Computed values

Crystal  Space group  System  Method  Result
tetragonal Ga5Ni  I4/mcm  -  r2SCAN  1D u_rms(Ni) at 298 K 0.084 Å; 1D u_rms(Ga) at 298 K 0.106 Å
YbTaO4  P2/c  at 300 K  r2SCAN  median mean free path Λ of thermal energy carriers 23 nm; median v_g (heat carriers) 2.6 km s⁻¹; median lifetime of the phonons responsible for heat conduction 8.5 ps
orthorhombic CdCl3Rb  Pnma  -  r²SCAN+rVV10  distance between the nearest cadmium and chlorine atoms 2.52 Å; distance between the nearest rubidium and chlorine atoms 3.26 Å
trigonal BiHfIrO6  P-31c  calculated at 300 K  r2SCAN  median mean free path Λ of thermal energy carriers 14 nm; median v_g (heat carriers) 2.0 km s⁻¹; median lifetime of the phonons responsible for heat conduction 6.9 ps
rhombohedral CrF6Fe  R-3  calculated at 600 K  r²SCAN+U  lattice thermal conductivity κ_L 4.9 W/(m K); lattice thermal conductivity without isotope scattering 4.9 W/(m K); κ_ph with boundary scattering for 100 nm grains 4.2 W/(m K); lattice thermal diffusivity 1.5 mm²/s; volumetric heat capacity at constant volume 3.24 MJ/(m³ K); C_v-weighted anharmonic phonon linewidth as % of frequency 4.4
tetragonal AgFSSr  P4/nmm  -  HSE06  electronic part of the relative permittivity (ε_el) 4.50; optical refractive index 2.12; double refraction 0.213; reflectance R (hν < E_g) 0.129; electronic polarizability 9.69 Å³ per formula unit
rhombohedral BeS2Zn  R3m  calculated at 600 K  r2SCAN  third-order force as a percentage of the second-order force for classical thermal displacements 25; % of heat-carrying phonon scattering from 4ph processes 13; coherences' conductivity κ_C as a percentage of total lattice thermal conductivity 1
BaSbO2Cl  Cmcm  -  r2SCAN  rms displacement of Ba along the a axis at 298 K 0.097 Å; r.m.s. amplitude of vibration of barium parallel to the b axis at 298 K 0.103 Å; √⟨u_c²⟩ of Ba at 298 K 0.095 Å; rms displacement of Sb along the a axis at 298 K 0.097 Å; r.m.s. amplitude of vibration of antimony parallel to the b axis at 298 K 0.094 Å; √⟨u_c²⟩ of Sb at 298 K 0.076 Å